crystal, system, functional, remark, lower bound on log10(r_uptake on Ru(0001) / r_uptake on SiOCH) at 150 °C, lower bound on log10(r_uptake on Ru(0001) / r_uptake on SiOCH) at 250 °C, lower bound on log10(r_uptake on Ru(0001) / r_uptake on SiOCH) at 350 °C, upper limit of log10 of the uptake rate on Ru(0001) over that on SiOCH at 150 °C, upper limit of log10 of the uptake rate on Ru(0001) over that on SiOCH at 250 °C, upper limit of log10 of the uptake rate on Ru(0001) over that on SiOCH at 350 °C
bare Ru(0001) versus methylated amorphous SiO2 (SiOCH model) with 2.8 Si-CH3 per nm² and 1.4 OH per nm², "initial uptake of (1-ethyl-1,4-cyclohexadiene)(ethylbenzene)ruthenium after the inhibitor acetic acid (100 Pa; a layer with a one-molecule gap in each cell wherever it stays, which leaves SiOCH with none), at 10 Pa precursor", transition-state theory on r2SCAN+rVV10 (no better than guessing on published processes), "this method missed its lab check on sticking probabilities; first steps on ideal surfaces, not a film's selectivity; one patch of a glass that a learned potential made; the limits are for a further step that takes 1 s or no time; the slab may have a lower form; this approach missed its lab check on selectivity; uptake on Ru(0001) is rough; uptake on SiOCH may be too low", -15.6, -12.1, -9.8, -13.6, -8.0, -5.0